{"formula": "the gas-phase dissociative electron attachment e⁻ + Si(O)Me → SiMe⁻ + O", "xc": "B2GP-PLYP-D3(BJ)//ωB97X-D3(BJ)", "remark": "not checked against measurements", "reaction threshold energy from thermochemistry at 0 K [eV]": 5.37}
{"formula": "an adlayer of Me-amd on Ni/Si-terminated NiSi(010) (axes b < a < c)", "case": "1.73 nm² cell, Me-amd: N,N'-dimethylacetamidinate", "xc": "RPBE//rev-vdW-DF2", "remark": "not checked against measurements; a forced packing, past saturation", "average formation energy per adsorbate at a coverage of 4.0 nm⁻², relative to gas-phase CH4, NH3 and H2 [eV]": 5.93}
{"formula": "gaseous CoI(CO)3", "case": "name: tricarbonyliodocobalt", "xc": "r2SCAN-D4//ωB97X-D3(BJ)", "remark": "not checked against measurements; a ground state's spin is unsure", "VIE [eV]": 8.50, "adiabatic IP [eV]": 8.47, "EA_ad [eV]": 2.60}
{"formula": "4H-SiC", "sg": "P63mc", "case": "interstitial C next to interstitial H, 4H polytype, charge -1, on the C site with 4 Si at 1.88 to 1.90 Å", "xc": "r2SCAN", "remark": "such values missed their lab check", "initial-state ΔBE(C 1s) vs. defect-free crystal (single atom at r = 0.5 Å from defect center) [eV]": -1.15, "initial-state ΔBE(C 1s) vs. defect-free crystal (single atom at r = 1.7 Å from defect center) [eV]": -1.40, "initial-state ΔBE(C 1s) vs. defect-free crystal (single atom at r = 2.2 Å from defect center) [eV]": -0.68, "initial-state ΔBE(C 1s) vs. defect-free crystal (single atom at r = 2.4 Å from defect center) [eV]": -0.76, "initial-state ΔBE(C 1s) vs. defect-free crystal (single atom at r = 2.6 Å from defect center) [eV]": -0.22, "initial-state ΔBE(C 1s) vs. defect-free crystal (single atom at r = 2.9 Å from defect center) [eV]": -0.44}